Computed values

compound; space group; system; functional; remark; result
interstitial O defect near the a-Al2O3/β-Ga2O3 interface with (-201) orientation; -; 0.7 Å into the β-Ga2O3 from interface 1, bonded to 3 Ga at charge +1, bonded to 3 Ga at charge -2; r²SCAN; "one site in one model; a metastable level in HSE06; not converged with the cell's size; its depth differs with its charge; the same calculation in HSE06 missed its lab check"; (-1/-2) defect level above EV of β-Ga2O3 1.97 eV
amorphous indium gallium zinc oxide with an atomic ratio of In:Ga:Zn = 3:2:1; -; "H atom (neighbours Zn at 1.63 Å (which has 3 O), Ga at 1.78 Å (4 O); nearest O at 2.48 and 2.54 Å; H at 1.60 Å) at an O vacancy holding two H (charge +2; as one H on metal and a hydroxyl; the missing O was bonded to 1 In, 1 Ga and 1 Zn; nearest metals Zn at 1.9 Å, Ga at 1.9 Å, In at 2.3 Å, Ga at 3.3 Å and In at 3.7 Å)"; HSE06 on r²SCAN geometries; "such values missed their lab check, which had only other elements; a learned potential made the glass"; "²H quadrupole coupling constant C_Q 0.080 MHz; electric-field-gradient (EFG) asymmetry η 0.27"
nickel monosilicide; Pnma; W randomly substituted for Ni, 6.2 per 100 lattice sites, or 12% of the Ni sites, atoms at rest, averaged over directions; r²SCAN + Kubo-Greenwood on PBEsol geometries; a cell changed shape, which a film might not allow; "residual (zero-temperature) resistivity 148 μΩ·cm; residual resistivity per unit defect concentration 24 μΩ cm per % of sites"
a parallel bilayer of H-WTe2 on ZrS2 in AbC BcB stacking; -; sites lettered from the bottom, anions in capitals, strained to a common lattice; rev-vdW-DF2; "not checked against measurements; rough, as the gap is nearly or fully closed"; "VB edge position relative to E_vac on the upper side -4.985 eV; vacuum-aligned CBM (top-side vacuum reference) -5.043 eV"
hydroxylated α-cristobalite SiO2(101) (single silanols, 4.9 OH/nm²); -; "band of the rock of CH3 bonded to Si (mixed with the antisymmetric Si-C stretch of CH3 bonded to Si; the 3rd highest in wavenumber of 3 such; 2 modes per cell) at the reacting site before the step O-SiMe3* + AlMe2(OiPr) → O-AlMe(OiPr)* + SiMe4 (earlier: SiMe3(NMe2) binds at O-H and loses NMe2 as HNMe2), 1.6 nm² cell"; GGA-PBEsol; not checked against measurements; IR band intensity per simulation cell (electric field along the surface normal) 0.0 km/mol
bare TiN(100); -; ordered monolayer of the phosphonic acid C11H23O3P (R-PO(OH)2 → RPO3H* + ½ H2, R = undec-10-enyl), 3.74 molecules per nm², 1 per cell; rev-vdW-DF2; "this kind of calculation missed its lab check; such changes were mostly too negative"; WF shift vs. uncoated substrate 0.67 eV
GeSe2 in the amorphous state; -; reaction Se-Se + H2S → Se-SH + H-Se of one molecule with one Se-Se bond, mean over 3 typical bonds; PBE0-D3(BJ) on r²SCAN+rVV10 geometries; "the same calculation in r2SCAN+rVV10 missed its lab check on reaction energies; a learned potential made the glass; many such bonds gave no path"; reaction energy ΔE referenced to the isolated molecule and the bare glass, negative if favorable 0.11 eV
breakdown of Al(CH3)3* into Al(CH3)2* and CH3* on an Mo(110) surface carrying a preadsorbed Cl layer of 8.0 atoms per nm²; -; 1.12 nm² cell; harmonic transition-state theory on RPBE//rev-vdW-DF2; "the saddle has no imaginary mode on a rigid slab; the layer rearranges into a higher form than its reference, and a lower one may exist; may be too fast, as any rise to the separated fragments isn't counted"; log10 of the probability of reaction per impinging gas molecule at 300 °C, provided the layer does not block it -25.6